{"compound": "(010) anticotunnite Mg2Si surface", "system": "8.3 Å thick film", "method": "GGA-PBEsol", "work function [eV]": 3.74}
{"compound": "(100) Zr2Si surface", "space_group": "I4/mmm", "system": "5.8 Å thick film", "method": "r2SCAN+rVV10", "work function [eV]": 3.57}